Task: estimate the r2SCAN+rVV10 result for the reaction OH* + SiMe3(NHSiMe3) → hmds* + H2O (SiMe3(NHSiMe3) = hexamethyldisilazane) on amorphous HfO2 with 6.7 OH per nm² (1.19 nm² cell) (remark: one patch of a glass that a learned potential made).
Answer: transition-state Bader charge of the reacting Hf atom 2.72 e, transition-state Bader charge of the reacting O atom -1.31 e, transition-state Bader charge of the reacting N atom -2.20 e and transition-state Bader charge of the reacting H atom 0.58 e